Mn3CoSi4 [R3] was studied in DFT-r2SCAN, where its formation energy equals -0.34 eV/atom.

HfFe4Si2 [Pnnm, #58] was studied in DFT-r2SCAN, where its resistivity–mean free path product along the worst axis equals 67.0 ×10⁻¹⁶ Ω m².